DFT results

Q: What does DFT (r2SCAN) give for a neutral missing copper atom in Cu₇Ag (P4/mmm)?
A: The vacancy-induced change in total magnetic moment is 0.00 μB.

Task: estimate the DFT (r2SCAN) result for a neutral missing sulfur atom in Sc₂SiS (Cmcm).
Answer: vacancy-induced change in total magnetic moment 0.00 μB

Q: What does DFT (r2SCAN) give for a neutral missing nitrogen atom in Hf₄NbN₅ (I4/m)?
A: The vacancy-induced change in total magnetic moment is 0.00 μB.

Q: What does DFT (r2SCAN) give for a neutral missing nitrogen atom in CdIn₂GeN₄ (I4̄2m)?
A: The vacancy-induced change in total magnetic moment is 0.00 μB.

Q: What does DFT (r2SCAN) give for a neutral missing carbon atom in Sc₃CoC₄ (Immm)?
A: The vacancy-induced change in total magnetic moment is 0.81 μB.

Q: What does r2SCAN+rVV10 give for a neutral missing aluminum atom in ordered Ga₀.₈₇₅Al₀.₁₂₅N (P3m1)?
A: The vacancy-induced change in total magnetic moment is 3 μB.

Task: estimate the DFT (r2SCAN) result for a neutral missing nitrogen atom in LiSr₂Fe₂N₃ (C2/c).
Answer: vacancy-induced change in total magnetic moment 1 μB

Q: What does DFT (r2SCAN) give for a neutral missing antimony atom in La₂Rh₄SnSb₃ (P4mm)?
A: The vacancy-induced change in total magnetic moment is -0.20 μB.